DFT results

crystal & system & functional & remark & E_c,int from the path's maximum slope, forward direction [MV/cm] & intrinsic coercive field from max. dE/dP along the path, backward switching [MV/cm] \\
\hline
polar orthorhombic (Pca21) Hf0.5Zr0.5O2 with Y on 3.12% of the cation sites and Ta on 3.12% of the cation sites & stress-free, one quasi-random Hf15Zr15YTaO64 cell, uniform polarization reversal with oxygen crossing the cation planes, through Pbcm & DFT (r2SCAN) & the same calculation in r2SCAN+rVV10 missed its lab check; real films switch at far lower fields & 17.0 & 17.2 \\
wurtzite AlN with B on 4.17% of the cation sites & (0001) film at +2% biaxial strain, one quasi-random Al46B2N48 cell, uniform polarization reversal through the layered hexagonal structure & DFT (r2SCAN) & the same calculation in r2SCAN+rVV10 missed its lab check; real films switch at far lower fields & 30.6 & 30.6 \\